Simulation summary

intermetallic Hf2FeAu [P4/mmm, #123] by r2SCAN meta-GGA → magnetic moment 0.00 μB/atom
barium vanadium telluride BaVTe3 [Cmc2_1, #36] by r2SCAN+rVV10 → magnetic moment 0.21 μB/atom
Rb4Co2S5 [P-1] by r2SCAN+rVV10 → magnetic moment 0.00 μB/atom
intermetallic Cr12Al17 [I-43m, #217] by r2SCAN meta-GGA → magnetic moment 0.00 μB/atom
potassium thallium osmium oxide KTlOs2O8 [C2/m, #12] by r2SCAN meta-GGA → magnetic moment 0.00 μB/atom
NaCl-type GdSb by r2SCAN+rVV10 → magnetic moment 0.00 μB/atom
intermetallic NbMn2Rh3 [Cmmm, #65] by r2SCAN meta-GGA → magnetic moment 1.63 μB/atom
Rb2TlMoBr6 [Pmmn] by r2SCAN+U+rVV10 → magnetic moment 0.00 μB/atom
barium iron hafnium oxide Ba3Fe2HfO9 [P-3m1, #164] by r2SCAN+U → magnetic moment 0.53 μB/atom
intermetallic Co2ZnSn [Fm-3m, #225] by r2SCAN meta-GGA → magnetic moment 0.00 μB/atom
cesium lead neptunium chloride CsPb2NpCl8 [P-1, #2] by r2SCAN+rVV10 → magnetic moment 0.33 μB/atom
intermetallic FeNi2Pt8 [C2/m, #12] by r2SCAN meta-GGA → magnetic moment 0.73 μB/atom